## BaMg$_{2}$Au$_{2}$ (space group I4/mmm), neutral missing Mg atom (VMg), vs. pure elements, 25 atoms/cell
PET-MAD-S 1.6 (machine-learned potential) results
defect formation enthalpy ΔH$_{f}$: 1.11 eV

## WMo$_{3}$P$_{6}$As$_{2}$ (space group Cm), Se atom occupying a P lattice site (SeP) (site 2 of 6), sublattice concentration 1/18
r2SCAN+D3(BJ) results
substitution energy E$_{sub}$: 1.20 eV